Simulation summary

CsLaSe₂O₈ (No. 164), on the lattice of CsLaS2O8
functional: PBEsol
lowest zone-center optical phonon frequency (negative if imaginary): -97.81 cm⁻¹
average electronic part of the relative permittivity: 2.772
zero-frequency electronic refractive index (directional average): 1.665
Δn (ne − no): 0.001

3C-AlN, -1.5% biaxial strain in the (001) plane
functional: HSE06
theoretical bandgap: 4.56 eV
experiment: unstrained AlN (zincblende, F-43m): band gap = 5.34 eV

CaMgC4 (Cmmm)
functional: AM05
remark: doubtful: it includes the strain energy of another functional's geometry
alloy formation enthalpy from the P42/mnm parent compounds MgC₂ and CaC₂: 7.150 meV/atom

B3PAsSb (Cm), -0.8% uniaxial strain along [100]
functional: r2SCAN
volume per atom: 14.2 A^3/atom

Mg3CdO4 (Pmm2)
functional: rSCAN
theoretical bandgap: 1.58 eV

BaGa₃Si (No. 107)
functional: MS2
remark: doubtful: it includes the strain energy of another functional's geometry
ΔHf: -0.35 eV/atom

ordered Rb₀.₅Li₀.₅O₃ (No. 12)
functional: r2SCAN
N(E) within ~0.2 eV of EF: 1.397 states/eV per atom

AlGa₂PAs₂ (No. 119), +3% uniaxial strain along [100]
functional: r2SCAN+D4
remark: without LO-TO splitting
ω_max(Γ): 390 cm⁻¹

cubic InP (No. 216), +1.6% uniaxial strain along [110]
functional: OFR2
strain energy: 1.662 meV/atom
σ (uniaxial, tension positive): 1.361 GPa

RbTaSBr₄ (No. 5)
functional: optB88-vdW
ΔHf: -1.61 eV/atom

ZrO2 (P42/nmc), at 20 GPa
functional: DD-RSH-CAM
theoretical Eg (direct): 6.794 eV
experiment: ZrO2 (tetragonal, P42/nmc): smallest direct gap = 5.87 eV (film, nanostructure, 5 nm layers in Al2O3 nanolaminate, Al2O3 absorption subtracted, optical transmission and reflection)

HfTa₂NbC₄ (No. 25), on the lattice of HfTa2VC4
functional: r2SCAN
room-temperature resistivity: 20.6 μΩ cm

ordered Ge₀.₆₂₅Si₀.₃₇₅ (No. 8), +2% biaxial strain in the (010) plane, other dimensions held
functional: Tersoff (force field)
strain energy: 10.77 meV/atom
mean in-plane stress σ∥ (positive = tensile): 3.812 GPa

Ca₂AuAl₇ (No. 115)
functional: PBEsol
lowest zone-center optical phonon frequency (negative if imaginary): 51.28 cm⁻¹
ρph(300 K) in the ab plane: 10.41 μΩ cm
phonon-limited resistivity along the c axis at room temperature: 77.42 μΩ cm
λ: 0.193
electronic mean free path ℓ at room temperature: 17.02 nm

ordered In₀.₂₅Ga₀.₇₅Sb (No. 38)
functional: r2SCAN+SOC
theoretical bandgap: 0.00 eV
experiment: In0.25Ga0.75Sb (alloy, F-43m): band gap = 0.5 eV (polycrystal, 300 K, electrical and optical)

V₆RhSi (No. 200)
functional: PBEsol
remark: without LO-TO splitting
ω_max(Γ): 339 cm⁻¹